Calculated properties

| Crystal | Symmetry | System | Functional | Remark | Result |
|---|---|---|---|---|---|
| HgCdS2 | Pna21 | - | r2SCAN+rVV10 and r2SCAN | - | hole polaron mass 1.2 m_e |
| trigonal Sc3Ir2 intermetallic | P-3m1 | - | r²SCAN | - | field gradient Vzz (Ir) -9.58 ×10²¹ V/m²; field gradient's asymmetry (Ir) 0.00; quadrupole coupling size (Ir) 189 MHz; highest NQR line (Ir) 94.5 MHz |
| tetragonal IrPtGe4 (iridium platinum germanide) | I41/amd | - | r²SCAN | - | field gradient Vzz (Ir) -0.81 ×10²¹ V/m²; field gradient's asymmetry (Ir) 0.00; quadrupole coupling size (Ir) 16.0 MHz; highest NQR line (Ir) 8.00 MHz; field gradient Vzz (Pt) 0.67 ×10²¹ V/m²; field gradient's asymmetry (Pt) 0.00 |
| tetragonal V2Pd9Ag intermetallic | P4/mmm | - | r2SCAN + SOC | - | orbital moments (spins along c, V) 0.007 μB; orbital moments (spins along a, V) 0.013 μB |
| orthorhombic ScSnSe3 (scandium tin selenide) | Cmc21 | conduction electrons | r2SCAN + SOC | The undoped crystal's own electrons and holes change the coefficient by 10 μV/K or more up to 10²⁰ per cm³ at 300 K, up to 10²¹ at 600 K and up to 10²¹ at 900 K, and the second set's often at heavier doping and lower temperature too. Those values, of which some even have their sign reversed, hang on the overlap, and on giving electrons and holes the same relaxation time. r2SCAN can close a real gap. HSE06 gives these bands no gap | Seebeck coefficient at 900 K (doping 1e+20 per cm³) 2 μV/K |
| orthorhombic La5Ge6 (lanthanum germanide) | Cmmm | - | r²SCAN | - | plasma frequency 2.55 eV; rms Fermi velocity 3.50 ×10⁵ m/s; resistivity times mean free path 28.3 ×10⁻¹⁶ Ω m²; lowest plasma frequency 1.38 eV; highest plasma frequency 3.65 eV; resistivity times mean free path along best axis 14.3 ×10⁻¹⁶ Ω m² |
| monoclinic RbNaPdAs (rubidium sodium palladium arsenide) | P21/m | - | r2SCAN+rVV10 | - | nearest neighbours (Pd–As) 2.43 Å; nearest neighbours (Na–As) 3.00 Å; nearest neighbours (Rb–Pd) 3.35 Å |
| Ni3PtCu | C2/m | - | r²SCAN | - | field gradient Vzz (Pt) -5.13 ×10²¹ V/m²; field gradient's asymmetry (Pt) 0.09 |
| orthorhombic Sr3Ni4Ir2As6 (strontium nickel iridium arsenide) | Immm | - | r²SCAN | - | field gradient Vzz (Ir) -8.39 ×10²¹ V/m²; field gradient's asymmetry (Ir) 0.83; quadrupole coupling size (Ir) 165 MHz; highest NQR line (Ir) 91.7 MHz |
| a-Zr0.77Ni0.09Ta0.06P0.08 | - | - | r²SCAN | a learned potential made the glass | Young's modulus 73.533 GPa |
| orthorhombic BaNiO2 (barium nickel oxide) | Cmcm | point defect Y_{Ba}, under the most favorable growth conditions for the defect | r2SCAN with HSE06 band edges | further charges may be stable | formation energy with Fermi level at valence band top (charge +1) 0.59 eV |
| O3-NiO2 | - | - | r2SCAN+U+rVV10 and r2SCAN+U | - | hole polaron mass 3.9 m_e |
| tetragonal Zr2OsSi2 (zirconium osmium silicide) | P4/mbm | - | r²SCAN | - | quadrupole coupling size (Os) 3.15 MHz; highest NQR line (Os) 1.58 MHz; field gradient Vzz (Si) 2.13 ×10²¹ V/m² |
| rhombohedral Li2TaNbO6 (lithium tantalum niobium oxide) | R3 | point defect Ta_{Nb}, under the most favorable growth conditions for the defect | r2SCAN with HSE06 band edges | further charges may be stable | formation energy with Fermi level in mid gap -0.04 eV |
| Ca3TaO6 | C2/m | - | HSE06 | - | sizes of the largest moments within atomic spheres (O) 0.50 μB |
| hexagonal Sc3Mg2Pt3 intermetallic | P63/mcm | - | r²SCAN | - | field gradient Vzz (Pt) 3.53 ×10²¹ V/m²; field gradient's asymmetry (Pt) 0.11 |